First-principles data

r2SCAN+rVV10 predicts that C12H17AlK4O18 [P-1, triclinic] has a hole effective mass mh* at 4° from [001] of 2.4 m_0 and a hole effective mass at 15° from the normal to the bc plane of 8.2 m_0. r²SCAN predicts that RbGaH3 [Imm2, orthorhombic] has an energy offset between the first and second valence bands of 1.00 eV. r²SCAN predicts that Cr2C [Pnnm] has an electric field gradient Vzz at Cr of -2.24 ×10²¹ V/m², a Cr-site field-gradient asymmetry parameter of 0.80, an absolute value of the nuclear quadrupole coupling constant of chromium of 8.14 MHz, a highest nuclear quadrupole resonance frequency of chromium of 4.49 MHz, an electric field gradient Vzz at C of 0.16 ×10²¹ V/m² and a C-site field-gradient asymmetry parameter of 0.72. r²SCAN predicts that Sc5Pt3 [P4/ncc] has a saturation magnetization of 0.022 T and a Fermi-level spin polarization of -2 %. r²SCAN gives SrMg2Cu9 [P6_3/mmc, hexagonal] an unscreened intraband plasma energy of 4.74 eV, a lowest bare plasma energy over all polarisations of 3.90 eV, a lowest plasmon energy of 9.41 eV, a localized surface plasmon resonance quality factor −ε1/ε2 at 633 nm of 1.4, a solar absorptivity of the opaque material of 23 % and a daylight transmission at 10 nm thickness of 37 %. r²SCAN predicts that LaZn2Al3 [C2/m] has an electric field gradient Vzz at La of 2.08 ×10²¹ V/m², a La-site field-gradient asymmetry parameter of 0.94, an absolute value of the nuclear quadrupole coupling constant of lanthanum of 10.4 MHz and a highest nuclear quadrupole resonance frequency of lanthanum of 2.01 MHz. r²SCAN gives FePt3 [Cmmm, orthorhombic] a worst-axis ρ0λ of 11.3 ×10⁻¹⁶ Ω m² and a transport spin polarisation of 23 %. r²SCAN gives Na6PdAu2 [R-3m, rhombohedral] an unscreened intraband plasma energy of 4.06 eV, a lowest bare plasma energy over all polarisations of 3.38 eV, a lowest plasmon energy of 7.34 eV, a localized surface plasmon resonance quality factor −ε1/ε2 at 633 nm of 1.0, a solar absorptivity of the opaque material of 37 % and a daylight transmission at 10 nm thickness of 52 %. r2SCAN+U+rVV10 predicts that C14H28CoN2O12 [P-1, triclinic] has a bulk modulus B of 22 GPa. HSE gives Cu3MgO4 [Pmm2, orthorhombic] a calculated direct gap Eg^dir of 2.56 eV. r²SCAN predicts that Ba2Pt7In12 [P-6, hexagonal] has a shortest Pt–In distance of 2.72 Å, a shortest Ba–In distance of 3.49 Å and a shortest Ba–Pt distance of 3.50 Å. r²SCAN gives CoRuZnSn [F-43m, cubic] an imaginary part of the dielectric constant due to interband transitions at 0.5 eV of 24, an imaginary part of the dielectric constant due to interband transitions at 0.75 eV of 34, an imaginary part of the dielectric constant due to interband transitions at 1 eV of 28, an imaginary part of the dielectric constant due to interband transitions at 1.25 eV of 36, an imaginary part of the dielectric constant due to interband transitions at 1.5 eV of 28 and an imaginary part of the dielectric constant due to interband transitions at 2 eV of 16. r²SCAN predicts that MgGaAlGe [R3m] has a plasma energy ħω_p of 5.25 eV, a Fermi velocity vF (rms) of 10.9 ×10⁵ m/s, a ρλ of 20.2 ×10⁻¹⁶ Ω m², a minimum plasma frequency of 2.83 eV, a maximum plasma energy ħω_p of 6.10 eV and a ρλ product along the best axis of 15.0 ×10⁻¹⁶ Ω m². r²SCAN predicts that AgAu15In4 [P4/mmm] has a CIE L* of 87, an a* of 4, a b* of 9 and a C* of 10. r²SCAN predicts that Pd3V2S8 [Pbam, orthorhombic] has a shortest Pd–S distance of 2.31 Å and a shortest V–S distance of 2.32 Å. r²SCAN predicts that SrCu2Au10 [Fmmm, orthorhombic] has an imaginary part of the dielectric constant due to interband transitions at 3 eV of 8.3 and an imaginary part of the dielectric constant due to interband transitions at 5 eV of 4.8.